DFT (r2SCAN) gives monoclinic ClGeLaO3 (C2/m, #12) a mean Bader charge (La) of 2.18 e, a mean Bader charge (Ge) of 2.51 e, a mean Bader charge (O) of -1.30 e and a mean Bader charge (Cl) of -0.78 e.
DFT (r2SCAN) gives orthorhombic Ca3In2Ge3 (calcium indium germanide) (Cmcm, #63) a mean interband ε2 from 800 to 2500 nm of 25.
DFT (r2SCAN) predicts that cubic intermetallic La4Pd12Au (Im-3m, #229) has a colour CIELAB (L*) of 75, a colour CIELAB (a*) of -2, a colour CIELAB (b*) of -3 and a colour CIELAB (C*) of 3.
DFT (r2SCAN) gives tetragonal intermetallic Sc5Zr4Zn (P4/mmm, #123) a shear modulus of 38.7 GPa, a Young's modulus of 98.5 GPa, a Poisson ratio of 0.27, a density of 4.79 g/cm³, a hydrostatic bulk modulus of 72.1 GPa and a universal anisotropy index of 0.48.
DFT (r2SCAN) predicts that hexagonal Ti6NiP2 (titanium nickel phosphide) (P-62m, #189) has a resistivity times mean free path along worst axis of 31.2 ×10⁻¹⁶ Ω m².
DFT (r2SCAN) predicts that tetragonal SrCu2Ge2 (strontium copper germanide) (I4/mmm, #139) has a colour CIELAB (L*) of 68, a colour CIELAB (a*) of -2, a colour CIELAB (b*) of -6 and a colour CIELAB (C*) of 6.
DFT (r2SCAN) gives L12 Pt3Zn (Pm-3m) a states at the Fermi level of 0.91 per eV per atom.
r²SCAN+rVV10 gives triclinic C24H36N10Ni (P-1, #2) an energy above hull of 159 meV/atom, a cohesive energy of 4.61 eV/atom and a density of 1.44 g/cm³.